NbPtAg3Pd in #6, Amm2 order
functional: SevenNet-0 (machine-learned potential)
volume: 16.8 Å³ per atom

Ga5Al3Se5S3 in P3m1
functional: rev-vdW-DF2
harmonic mean of the directional hole effective masses: 0.424 m0

CsCl-type SrTe in Pm-3m, at 2 GPa
functional: rMGGAC
harmonic mean of the directional hole effective masses: 0.295 m0
median optical transition energy E_med: 5.465 eV

Pb2ZrSnO6 in #123
functional: GW (G₀W₀@HSE06)
calculated min. direct gap: 3.561 eV
median optical transition energy E_med: 7.289 eV